Calculated properties

Within MS-B86bl, L12 PtPd3 [Pm-3m] (-2% biaxial strain in the (001) plane) (remark: doubtful) is found to have an average electron speed at the Fermi level of 2.655 10⁵ m/s.

CuHgAl₄ [P4/mmm] was studied in r2SCAN (remark: doubtful: the cell and its end members may not have kept one structure), where its mixing energy relative to HgAl₂ and CuAl₂ in the Fm3̄m structure equals -10.13 meV per atom.

Zr₂RuN₃ [P3̄m1] was studied in PET-OMat-S (machine-learned potential), where its bulk modulus K equals 262 GPa.

NbPtMo₂Se₈ [Pmm2] was studied in rVV10, where its bulk modulus K equals 46 GPa.

TiBrCl2 [P1] was studied in r²SCAN+D3(BJ), where its calculated Eg equals 0.34 eV.

Within r2SCAN, B₅N₄Sb [I4̄] is found to have a polycrystalline transverse sound velocity of 6.255 km s⁻¹ and a Debye characteristic temperature from elastic data of 1024 K.

pyrochlore La₂Hf₂O₇ was studied in r²SCAN+D3(BJ), where its average volume per atom equals 14.1 Å^3/atom.

Within r2SCAN, NbW₃Ti₂C₃ [P3m1] is found to have an E_form of -0.45 eV/atom.